[r2SCAN] rhombohedral thallium yttrium telluride (TlYTe2) (R3m, No. 160): orientationally averaged effective hole mass (harmonic average) = 0.251 m_0
[vdW-DF3-opt2] hexagonal RbCaCO3F (P-6m2, No. 187) (remark: doubtful): orientationally averaged effective hole mass (harmonic average) = 1.546 m_0
[vdW-DF-cx] MgGa2Se2Te2 (C2): orientationally averaged effective hole mass (harmonic average) = 0.312 m_0
[LDA] Al3P2As (C222): orientationally averaged effective hole mass (harmonic average) = 0.297 m_0
[AK13] tetragonal magnesium copper hafnium telluride (MgCu2HfTe4) (I-42m, No. 121): orientationally averaged effective hole mass (harmonic average) = 1.099 m_0
[SCAN] rhombohedral lead cadmium tin sulfide (Pb3CdSnS5) (R3m, No. 160): orientationally averaged effective hole mass (harmonic average) = 0.259 m_0
[WC] orthorhombic ZnCd4SSe4 (Imm2, No. 44): orientationally averaged effective hole mass (harmonic average) = 0.190 m_0
[LDA] tetragonal Na2PH (I4mm, No. 107): orientationally averaged effective hole mass (harmonic average) = 0.458 m_0
[r²SCAN+D3(BJ)] monoclinic cesium aluminum telluride (CsAlTe2) (C2/c, No. 15): orientationally averaged effective hole mass (harmonic average) = 0.880 m_0
[r2SCAN] monoclinic indium gallium vanadium oxide (InGaV2O8) (C2/m, No. 12) (remark: doubtful): orientationally averaged effective hole mass (harmonic average) = 1.920 m_0
[r2SCAN] rhombohedral PbSi4C5 (R3m, No. 160) (remark: doubtful: the gap is so narrow that the bands may be inverted): orientationally averaged effective hole mass (harmonic average) = 0.599 m_0
[r²SCAN+SOC] tetragonal lithium indium gallium selenide (Li2InGaSe4) (I-42m, No. 121): orientationally averaged effective hole mass (harmonic average) = 0.462 m_0